formula; symmetry; system; functional; E_form [eV]
InAl3P2Sb2; Cmm2; neutral antimony antisite on the indium site (Sb(In)), 32-atom cell, chemical potentials of the pure elements; DFT (PBEsol); 1.32
GaBAs2; I-42d; neutral interstitial gallium (Ga(i)), 64-atom cell, chemical potentials of the pure elements; SevenNet-l3i5 (machine-learned potential); 2.45
Ta-Nb-Rh compound TaNb14Rh; P4/mmm; neutral vacant niobium site (Va(Nb)) (site 3 of 5), 32-atom cell, chemical potentials of the pure elements; DFT (r2SCAN); 3.13
scandium gallium aluminum nitride (ScGa3Al2N6); P-4m2; neutral vacant aluminum site (Va(Al)), 48-atom cell, chemical potentials of the pure elements; DFT (r2SCAN); 9.04